Simulation summary

hexagonal Ge$_3$MoN$_3$ [P-62m, hexagonal] | r²SCAN | enthalpy of formation: -0.09 eV/atom
Rb2CuVO4 [C2/m] | r²SCAN | enthalpy of formation: -2.07 eV/atom
trigonal ferric oxide [P-31c, trigonal] | r2SCAN+U | enthalpy of formation: -1.61 eV/atom [experiment: Fe2O3 (α, R-3c): formation enthalpy = -196.5 kcal/mol (298 K)]
trigonal AlCu$_5$FeO$_{13}$Rh$_5$ [P3m1, trigonal] | r2SCAN+U | enthalpy of formation: -1.20 eV/atom
hexagonal Be$_3$Mo$_2$N$_6$W [P6$_3$cm, hexagonal] | r²SCAN | enthalpy of formation: -0.92 eV/atom
tetragonal CoSnZn$_2$ [P4$_2$/mnm, tetragonal] | r2SCAN+rVV10 | enthalpy of formation: 0.08 eV/atom
Nb2N3 [P21/c], no spin | r²SCAN | enthalpy of formation: -1.13 eV/atom
monoclinic Br$_2$CaCl$_4$Gd$_2$NaO$_5$Y$_3$ [Cm, monoclinic] | r²SCAN | enthalpy of formation: -2.99 eV/atom